Simulation summary

Compound; Space group; Case; Theory; Result
SrAgSn2; Cmcm; 119Sn Mössbauer spectrum; r2SCAN meta-GGA; "isomer shift (IS) at the Sn site relative to CaSnO3 or SnO2 2.31 mm/s; quadrupole splitting ΔEQ of Sn -0.96 mm/s; Sn-site Vzz 10.3 ×10²¹ V/m²; Sn-site field-gradient asymmetry parameter 0.88"
MnFeCo2; No. 123; -; r2SCAN meta-GGA; "NN Fe–Co separation 2.46 Å; NN Mn–Co separation 2.46 Å"
BaMg3In3; No. 59; -; r2SCAN meta-GGA; "unscreened free-carrier plasma energy ħω_p 3.09 eV; minimum Drude plasma frequency over polarization directions 2.31 eV; ħω of the lowest plasmon 10.60 eV; plasmonic quality factor −ε1/ε2 at 633 nm 0.13; absorptance averaged over the solar spectrum in the opaque limit 37 %; T_vis of a 10 nm film 13 %"
Rb2NaScBr6; No. 87; -; r²SCAN+rVV10; atomic volume 31.8 Å³ per atom